Simulation summary

Compound & System & Method & Remark & Segregation energy from its most stable form, off the lattice sites beside an empty Cu site, in bulk CuAl2 (negative if bound) (most stable site) [eV] \\
\hline
Cl substituting for Cu at the metastable form of the coincidence interface of Al-terminated θ-CuAl2(001) with N-terminated WC-type TaN(0001) & one solute atom per 1.08 nm², matched at 3:15 surface cells, rotated by 15°, TaN strained by 0.1% and -3.7% & r2SCAN & not checked against measurements; an idealized interface, with no sites tried inside the TaN; the clean interface may be only metastable; a lower structure may exist; the solute relaxes over 1 Å off that site & -2.67 \\